crystal, space group, system, functional, remark, ionization energy [eV]
GaSe4Ta4Te4(100) surface, F-43m, -, r²SCAN+rVV10, -, 4.89
OTeZr(001) surface, P4/nmm, -, DFT-r2SCAN, -, 5.47
BaCu2S4Si(010) surface, I222, -, DFT-r2SCAN, -, 5.06
ScAlO3, P63cm, (11-20) surface, DFT-r2SCAN, -, 6.51
Cd2CuGaTe4(102) surface, I-42m, -, r²SCAN+rVV10, -, 5.03
B2O6SrTi(10-14) surface, R-3, -, DFT-r2SCAN, -, 6.51
scheelite O4ScV(001) surface, -, -, DFT-r2SCAN, -, 8.12
B2BaO6Zn2(010) surface, P212121, -, DFT-r2SCAN, -, 5.51
Cu2CdSiSe2S2, C2, (100) surface, DFT-r2SCAN, -, 5.03
O5RbTaTi(001) surface, Pnma, -, DFT-r2SCAN, -, 5.71
O4PrSrV(110) surface, I4mm, -, DFT-r2SCAN, 4f levels left out, 3.31
Sr4V4O11, C2, (001) surface, DFT-r2SCAN, -, 3.12